- quartz (SiO2) in P3_221, #154, V_O–Sn_Si pair, charge +2, atom: O with 1 Si at 1.63 Å and 1 Sn at 1.93 Å, 1.9 Å from the defect: PBEsol ΔSCF on r2SCAN geometries (remark: such values missed their lab check; an unsure alignment) core-level O 1s binding-energy shift (relative to the perfect crystal) 1.01 eV